DFT results

La4IrGe (space group P21/m); DFT (r2SCAN); resistivity times mean free path along worst axis: 35.6 ×10⁻¹⁶ Ω m²; spin polarisation of current: -2 %
AsCsO8P2 (space group P-3); r²SCAN shifted to the HSE06 gap; onset of direct absorption at 1 per μm: 5.73 eV; theoretical onset above band gap: 0.26 eV; onset of direct absorption at 10 per μm: 5.87 eV; direct absorption at 589 nm: 0.00 per μm; efficiency of an ideal solar cell 0.5 μm thick by direct absorption: 0.0 %
Hf4Rh3Ru (space group I4/mmm); DFT (r2SCAN); reflectance (450 nm): 38 %; reflectance (550 nm): 38 %; reflectance (633 nm): 49 %; reflectance (650 nm): 50 %
Mg2Ag5Au (space group Pbam); DFT (r2SCAN); permittivity at 633 nm (ε1): -15; permittivity at 633 nm (ε2): 3.2
Ba2O12Pt3Ru (space group R-3m); DFT (r2SCAN); states at the Fermi level per eV per atom of its element (Ba 5d): 0.080; states at the Fermi level per eV per atom of its element (Pt 5d): 0.51; states at the Fermi level per eV per atom of its element (Ru 4d): 0.98; states at the Fermi level per eV per atom of its element (O 2p): 0.27
IrNb2Pd (space group P4/mmm); DFT (r2SCAN); plasma frequency: 6.46 eV; rms Fermi velocity: 5.64 ×10⁵ m/s; resistivity times mean free path: 7.09 ×10⁻¹⁶ Ω m²; lowest plasma frequency: 5.43 eV; highest plasma frequency: 6.93 eV; resistivity times mean free path along best axis: 6.19 ×10⁻¹⁶ Ω m²
Rb6HgS4 (space group P63mc); r²SCAN+rVV10; mean Bader charge (Rb): 0.78 e; mean Bader charge (Hg): 0.42 e; mean Bader charge (S): -1.27 e
B2Br8CsRb (space group P-3); hybrid DFT (HSE06); theoretical band gap: 5.97 eV
Pb2AuI7 (space group P-1); hybrid DFT (HSE06); theoretical band gap: 1.42 eV
MnAu4Al (space group C2/m); DFT (r2SCAN); bulk modulus: 138 GPa
C9H19ClN2O2S2Si (space group Pc); hybrid DFT (HSE06); theoretical least direct gap: 4.83 eV; theoretical band gap with spin-orbit coupling: 4.82 eV
AlBiS (space group C2/m); r²SCAN+rVV10; wavelength (dip in reflectance): 430 nm; reflectance (dip in reflectance): 27 %
LaY8 (space group Fmm2); DFT (r2SCAN); volume: 34.3 Å³ per atom
Ba3CaS6Sr2 (space group C2/m); r²SCAN+rVV10; elastic constant (C44): 40.2 GPa; elastic constant (C55): 40.3 GPa; elastic constant (C66): 30.3 GPa; elastic constant (C15): -11.9 GPa; elastic constant (C25): 11.9 GPa; elastic constant (C35): 0.0 GPa
C6H16I2N2Pt (space group C2/c); r²SCAN+rVV10; quadrupole coupling size (I): 1004 MHz; highest NQR line (I): 299 MHz
K4O12PaPu3 (space group Im-3m); r²SCAN+U; mean Bader basin volume (K): 18.3 Å³; mean Bader basin volume (Pa): 15.4 Å³; mean Bader basin volume (Pu): 14.7 Å³; mean Bader basin volume (O): 15.2 Å³
Ag2F6Y (space group Immm); DFT (r2SCAN); magnetisation: 0.094 T; spin polarisation at Fermi level: -100 %
CaLa2Bi3 (space group Immm); r²SCAN+rVV10; mean Bader charge (Ca): 1.41 e; mean Bader charge (La): 1.53 e; mean Bader charge (Bi): -1.49 e
Ir2Mg3PtY3 (space group P-62m); DFT (r2SCAN); width of hyperbolic range: 0.00 eV; mean interband ε2 from 800 to 2500 nm: 42
Ba2GaLiO4 (space group P2_1/m); DFT (r2SCAN); electron effective mass: 0.81 electron masses
Al2Au2Sm (space group P4/nmm); DFT (r2SCAN) (remark: 4f levels left out); theoretical band gap: 0.00 eV
AlSi3W2 (space group P4mm); DFT (r2SCAN); theoretical band gap with spin-orbit coupling: 0.00 eV
AgAs2Y (space group P4/nmm); DFT (r2SCAN); mean Bader charge (Y): 1.78 e; mean Bader charge (Ag): 0.02 e; mean Bader charge (As): -0.90 e
CaPtZnGa2 (space group Imm2); DFT (r2SCAN); width of hyperbolic range: 0.00 eV; mean interband ε2 from 800 to 2500 nm: 29
Nb4ZnGeC2 (space group P-6m2); DFT (r2SCAN); quadrupole coupling size (Ge): 67.5 MHz; highest NQR line (Ge): 11.2 MHz; field gradient Vzz (C): 0.01 ×10²¹ V/m²
Y2RhCu (space group P21/m); DFT (r2SCAN); reflectance (450 nm): 52 %; reflectance (550 nm): 50 %; reflectance (633 nm): 52 %; reflectance (650 nm): 52 %
Ga5Y2Zn (space group I4mm); DFT (r2SCAN); plasma frequency: 4.96 eV; rms Fermi velocity: 7.90 ×10⁵ m/s; resistivity times mean free path: 17.0 ×10⁻¹⁶ Ω m²; lowest plasma frequency: 4.86 eV; highest plasma frequency: 5.01 eV; resistivity times mean free path along best axis: 16.6 ×10⁻¹⁶ Ω m²
Cl6CuHRb2 (space group I4/mmm); r²SCAN+rVV10; quadrupole coupling size (Cu): 73.9 MHz; highest NQR line (Cu): 36.9 MHz; field gradient Vzz (H): 0.52 ×10²¹ V/m²; field gradient's asymmetry (H): 0.00; quadrupole coupling size (H): 0.036 MHz; highest NQR line (H): 0.027 MHz
Hf3N (space group P6_322); DFT (r2SCAN) (remark: metallic, and in good metals electrons carry most of the heat); electronic thermal conductivity by Wiedemann Franz at 300 K: 10 W/(m K); bulk over shear modulus: 1.91; longitudinal sound speed: 4.60 km/s; transverse sound speed: 2.55 km/s; mean sound speed: 2.84 km/s; Debye temperature: 326 K; minimum lattice thermal conductivity: 0.80 W/(m K)
Rh3Si4 (space group Pnma); DFT (r2SCAN) (remark: metallic, and in good metals electrons carry most of the heat); electronic thermal conductivity by Wiedemann Franz at 300 K (PBEsol): 25 W/(m K); bulk over shear modulus: 1.95; longitudinal sound speed: 6.85 km/s; transverse sound speed: 3.78 km/s; mean sound speed: 4.21 km/s; Debye temperature: 518 K; minimum lattice thermal conductivity: 1.4 W/(m K)
AsNb2S10 (space group P2_12_12); r²SCAN+rVV10; hole density of states mass: 5.9 m_e; effective density of valence states at 300 K: 3.6e+20 per cm³; distance to the next valence band: 0.00 eV
Li3Ni2O6Sb (space group C2/m); GW (G0W0@r²SCAN); theoretical least direct gap: 4.65 eV; theoretical band gap with spin-orbit coupling: 4.60 eV; quasiparticle weight at valence top: 0.69; quasiparticle weight at conduction bottom: 0.81